Simulation summary

At the DFT (r2SCAN) level, Na5Sr4Ta7O24 (space group R3) shows a formation energy of -3.04 eV per atom.
At the DFT (r2SCAN) level, CuScSe2 (space group P3m1, trigonal) shows a formation energy of -1.28 eV per atom.
According to DFT (r2SCAN), Th2RhAu (space group Fm-3m, cubic) has a formation energy of -0.61 eV per atom.
According to DFT (r2SCAN), In2TeSe2 (space group P3m1) has a formation energy of -0.59 eV per atom.
At the r²SCAN+rVV10 level, rubidium tetraiodozincate (Rb2ZnI4) (space group P21/m, monoclinic) shows a formation energy of -1.30 eV per atom.
At the DFT (r2SCAN) level, MgSn2WO6 (space group R3, rhombohedral) shows a formation energy of -2.08 eV per atom.
According to r²SCAN+D4, Nb2S4IBr3 (space group Cm, monoclinic) has a formation energy of -0.81 eV per atom.
According to DFT (r2SCAN), HoCuAgIn (space group F-43m, cubic) has a formation energy of -0.37 eV per atom.
According to hybrid DFT (HSE06), LiCdO (space group P-3m1, trigonal) has a formation energy of -1.21 eV per atom.
At the rev-vdW-DF2 level, LiGa(CN2)2 (space group C222, orthorhombic) shows a formation energy of -0.30 eV per atom.
According to DFT (r2SCAN), NaHgPO4 (space group Cmcm, orthorhombic) has a formation energy of -1.86 eV per atom.
At the DFT-PBEsol level, CaNiGe (space group Pnma, orthorhombic) shows a formation energy of -0.56 eV per atom.
According to DFT (r2SCAN), Li2BeCl4 (space group Pmn21) has a formation energy of -1.89 eV per atom. In experiments on Li2BeCl4 (phase not stated), the formation enthalpy is -1320 kJ/mol (298 K).
At the DFT (r2SCAN) level, Cs2LiGaF6 (space group Fm-3m, cubic) shows a formation energy of -3.03 eV per atom.
At the r²SCAN+rVV10 level, MgBeCl4 (space group Cmcm) shows a formation energy of -1.92 eV per atom.
According to r²SCAN+rVV10, aluminum vanadate (AlVO4) (space group Pc, monoclinic) (NM calculation) has a formation energy of -2.83 eV per atom.